{"formula": "TaO", "sg": "I-4m2", "case": "on the lattice of VO", "xc": "GGA-PBEsol", "DOS within ~0.4 eV of EF [states/eV per atom]": 0.779}
{"formula": "ordered SnSi₀.₅Ge₂.₅C", "sg": "No. 8", "case": "(001) plane strained biaxially by +1%", "xc": "r²SCAN", "DOS within ~0.2 eV of EF [states/eV per atom]": 0.067, "strain energy [meV atom⁻¹]": 1.888, "mean biaxial stress (tension positive) [GPa]": 1.617}
{"formula": "MgRuGa", "sg": "No. 63", "xc": "PET-OMat-S (machine-learned potential)", "formation energy [eV atom⁻¹]": -0.23}
{"formula": "C9H5N", "sg": "P-1", "case": "-1.5% biaxial strain in the (001) plane", "xc": "HSE06+D3(BJ)", "computed lowest direct band-gap energy E_dir [eV]": 3.914}
{"formula": "MnFe₆", "sg": "No. 12", "xc": "r²SCAN", "remark": "not the ground state", "net spin moment [Bohr magnetons per atom]": 2.54}
{"formula": "ScCuZnAl", "sg": "No. 216", "xc": "GGA-PBEsol", "stiffness matrix element C44 [GPa]": 76.51, "Poisson's ratio (Voigt–Reuss–Hill average)": 0.290, "polycrystalline longitudinal elastic wave velocity vl [km/s]": 5.643, "polycrystalline transverse sound velocity [km/s]": 3.070, "elastic Debye temperature θD [K]": 413.3}
{"formula": "Cu₃IrAl₈", "sg": "No. 221", "xc": "PET-OMat-S (machine-learned potential)", "cell volume per atom [Å³ per atom]": 16.4}
{"formula": "ordered W₀.₅Mo₀.₅SSe", "sg": "No. 187", "xc": "rev-vdW-DF2", "hole effective mass (harmonic mean over directions) [m0]": 0.822}
{"formula": "Al₂Hf₂O₇", "sg": "No. 12", "xc": "MACE-MPA-0 (machine-learned potential)", "cell volume per atom [Å³ per atom]": 12.7}
{"formula": "NaYPo2", "sg": "R-3m", "xc": "HSE", "computed band gap [eV]": 1.51}
{"formula": "CoPd₄Ni₂Cu", "sg": "No. 99", "case": "(001) plane strained biaxially by +2%", "xc": "EAM (force field)", "strain energy [meV atom⁻¹]": 3.146, "mean biaxial stress (tension positive) [GPa]": 1.770}
{"formula": "LiH₄PCO₃", "sg": "No. 14", "case": "+2.4% strain along the [010] axis, no transverse cell relaxation", "xc": "rVV10", "computed lowest direct band-gap energy E_dir [eV]": 5.543}